| Compound | Symmetry | Functional | Result |
|---|---|---|---|
| orthorhombic K2HI2O6Cl | Pca2_1 | r²SCAN | net magnetic moment μ 0.00 μ_B/atom |
| orthorhombic CsPdCl3 | Ibam | r²SCAN | E_form -1.35 eV atom⁻¹ |